amorphous SiO2 with 4.1 OH/nm², reaction O-H* + HfCp(OMe)3 → O-Hf(C5H5)(OMe)2* + MeOH (HfCp(OMe)3 = (cyclopentadienyl)trimethoxohafnium), 1.45 nm² surface unit cell; HSE06-D3(BJ)//r2SCAN+rVV10 (remark: not checked against measurements; one patch of a glass that a learned potential made; the slab has a lower form); ΔE_rxn (separated reactants → adsorbed products) -1.81 eV; net reaction energy with reactants and products at infinite separation -1.31 eV; by-product desorption energy 0.51 eV
pristine Mo(110), reaction MoOF4 → MoF4* + O* at a full inhibitor layer of aniline (bound by aniline → C6H6N* + ½ H2; 2.6 per nm²), 1.54 nm² surface unit cell; r2SCAN+rVV10 (remark: not checked against measurements); ΔE_rxn (separated reactants → adsorbed products) -1.55 eV
bare Ru(0001), reaction Ru(dmpd)2 → C14H21Ru* + H* (by C-H scission; Ru(dmpd)2 = bis(2,4-dimethylpentadienyl)ruthenium) at a full inhibitor layer of (dimethylamino)trimethylsilane (bound by SiMe3(NMe2) → SiC5H14N* + ½ H2; 1.9 per nm²), 1.57 nm² cell; rev-vdW-DF2//r2SCAN+rVV10 (remark: not checked against measurements; the inhibitors move aside, over an unknown barrier); ΔE_rxn (separated reactants → adsorbed products) 0.31 eV
reaction Rh(cod)* + O* → Rh* + cyclo[CH(O)CH2CH2CHCHCH2CH2CH]* on Rh(111), cod: 1,5-cyclooctadiene; r2SCAN+rVV10//rev-vdW-DF2 (remark: this method puts whole depositions too far uphill; the slab's lower magnetic state isn't used); surface reaction energy ΔE, each adsorbate in its own cell 1.44 eV
clean Si(001)-(2×1) apart from the reaction site, reaction Br* + H* → HBr(g) (recombinative desorption) at the two atoms of one dimer (Si-Br and Si-H), surface cell area 2.36 nm²; RPBE//r2SCAN+rVV10 (remark: not checked against measurements); reaction energy with products at infinite separation 2.36 eV
SiBr3Cl(ads) → SiBr3(ads) + Cl(ads) on Si-terminated tetragonal WSi2(112); RPBE//rev-vdW-DF2 (remark: not checked against measurements); surface reaction energy ΔE, each adsorbate in its own cell -1.53 eV
amorphous Si3N4 with 4.3 NH2 and 4.3 NH per nm², reaction N-H* + HBpin → N-B(pin)* + H2 (HBpin = pinacolborane), 1.16 nm² cell; rev-vdW-DF2//r2SCAN+rVV10 (remark: not checked against measurements; its edge-sharing tetrahedra may be unusually reactive; one patch of a glass that a learned potential made; the slab has a lower form); ΔE_rxn (separated reactants → adsorbed products) -1.12 eV; net reaction energy with reactants and products at infinite separation -1.05 eV; ΔEr for non-interacting reactants going to non-interacting products, with the surface annealed -1.16 eV; by-product desorption energy 0.07 eV